reaction Co(Me-amd)2* + H* → Co(Me-amd)* + HMe-amd* on Al/Co-terminated CoAl(110), HMe-amd: N,N'-dimethylacetamidine, Me-amd: N,N'-dimethylacetamidinate
functional: optB88-vdW//rev-vdW-DF2
remark: this method puts whole depositions too far uphill
surface reaction energy ΔE, each adsorbate in its own cell: 0.49 eV